DFT results

AgPdPtO4 in Imma by r2SCAN shifted to the HSE06 gap -> refractive index extrapolated to infinite wavelength 2.89, high-frequency dielectric constant ε∞ 8.35, refractive index at 589 nm 4.01, long-wavelength birefringence 0.210, birefringence Δn at 589 nm 1.136, E_onset (direct absorption, α = 1/μm) 2.00 eV
KAlCr2O8 in P-3m1 by r2SCAN shifted to the HSE06 gap -> refractive index at 589 nm (E ⊥ c) 2.08, n (E ∥ c, λ = 589 nm) 2.10
SrAlSi2 in P-3m1 by DFT-r2SCAN -> partial DOS of Sr 4d states at EF per eV and Sr atom 0.21, partial DOS of Al 3p states at EF per eV and Al atom 0.024, partial DOS of Si 3p states at EF per eV and Si atom 0.15
In in Fm-3m by DFT-r2SCAN -> imaginary part of the interband dielectric function at 3 eV 4.1, imaginary part of the interband dielectric function at 5 eV 0.86
LaBiO3 in P2_1/m by DFT-r2SCAN -> mean Bader charge on lanthanum atoms 2.16 e, mean Bader charge on bismuth atoms 1.77 e, mean Bader charge on oxygen atoms -1.31 e
CsC8 in P6222 by DFT-r2SCAN -> Cs 5p electron count per atom (filled states) 6.0, normalized first moment of the occupied Cs 5p projected density of states about EF -11.01 eV, C 2p electron count per atom (filled states) 2.9, normalized first moment of the occupied C 2p projected density of states about EF -7.92 eV
TlErMo2O8 in P-3m1 by r2SCAN shifted to the HSE06 gap -> refractive index extrapolated to infinite wavelength 1.89, high-frequency dielectric constant ε∞ 3.58, refractive index at 589 nm 1.94, long-wavelength birefringence 0.040, birefringence Δn at 589 nm 0.040, Vd 27
Li3Fe(CO3)(PO4) in P2_1/m by r2SCAN+U -> energy offset ΔE to the next same-spin valence band 0.01 eV